| formula | symmetry | system | theory | atomic volume [Å³ per atom] |
|---|---|---|---|---|
| monoclinic Hf₂TeSe | #7 | - | MS-B86bl | 21 |
| Mg3Zn3S2Se2Te2 | P1 | - | r2SCAN | 25 |
| orthorhombic NbW | #65 | - | PBEsol | 16 |
| cubic MoV₂ | #227 | - | LDA | 14 |
| 2H-SnS2 | P-3m1 | - | rVV10 | 24 |
| rhombohedral PdNiO₂ | #166 | biaxially strained by +0.5% in the (0001) plane | r²SCAN-L | 11 |
| rhombohedral In₂Al₅As₄P₃ | #160 | - | r2SCAN | 23 |
| tetragonal AgSbSn₂ | #123 | - | PET-OMat-S (machine-learned potential) | 25 |